Compound; Case; Method; Remark; CBM depth below vacuum [eV]
SnGeS2Se2; 2D slab, +2% uniaxial strain along the shortest lattice vector, other dimensions fixed; HSE06@PBE; -; 5.55
Cd2AsBr; 2D slab; HSE06; doubtful; 4.34
ordered W0.5Mo0.5Te2; 2D slab; PBE; -; 3.72
InS (indium monosulfide); 2D slab, -0.75% in-plane uniaxial strain perpendicular to the shortest lattice vector; TPSS; -; 4.27
Sb2Se3 (antimony selenide); 2D slab; PBE; -; 4.95
ordered WS1.5Se0.5; 2D slab; PBEsol; doubtful; 3.53
MoSeTe; 2D slab; r2SCAN; doubtful; 4.41
InGaSSe; 2D slab; HSE06; -; 4.30
Bi2InSb3Se9; 2D slab; r²SCAN+rVV10; doubtful; 4.64
HfSnS4; 2D slab; r2SCAN; -; 6.29
ZrHf2S6; 2D slab; vdW-DF-cx; -; 5.35
GeSb2Te4 (GST124); 2D slab, biaxially strained in plane by +3%; PBE; doubtful; 5.28
InI (indium(I) iodide); 2D slab, uniaxially strained in-plane by +1%, normal to a shortest lattice vector, remaining dimensions unchanged; PBE; -; 2.79
PtS2 (platinum disulfide); 2D slab; SCAN; -; 4.50
MoS2 (molybdenum disulfide); 2D slab, uniaxial Δa/a0 = +1.5%, with a the shortest lattice vector; PBE; -; 4.39
Bi2Te2Se; 2D slab, biaxially strained in plane by +0.8%; SCAN; -; 4.64
BiSbSeTe2; 2D slab, +3% uniaxial strain along the shortest lattice vector, other dimensions fixed; PBE; -; 4.64
Sn2SSe3; sheet; HSE06@PBE; doubtful; 5.24
SnSSe; 2D slab; HSEsol; doubtful; 5.64
Hf2PtS5Se; 2D slab; r2SCAN; doubtful; 4.93
In2S3 (indium sulfide); 2D slab; SCAN; -; 5.85
InSbSeTe2; 2D slab; r2SCAN; doubtful; 4.26
HfZrN2Br2; 2D slab, +6% in-plane uniaxial strain perpendicular to the shortest lattice vector; r2SCAN; doubtful; 4.48
InNbN2Br2; 2D slab; HSE06; doubtful; 4.40
ordered W0.5Mo0.5S2; 2D slab, -1.5% in-plane uniaxial strain perpendicular to the shortest lattice vector; HSE06; -; 3.98
SnBiSbSe4; sheet; HSE06@PBE; doubtful; 4.87
WSSe; 2D slab; RPBE; -; 3.48
In3GaSe3S; sheet, +1.5% biaxial strain in its plane; HSE06@PBE; -; 4.21
ordered W0.5Mo0.5Se2; 2D slab; PBE; -; 3.76
TiSnS4; 2D slab, using the ZrSnS4 cell parameters; PBE; -; 6.34
PTeSbSe2; sheet; rev-vdW-DF2; doubtful; 4.81
CdBrI; 2D slab, biaxially strained in plane by -0.8%; r2SCAN; doubtful; 3.71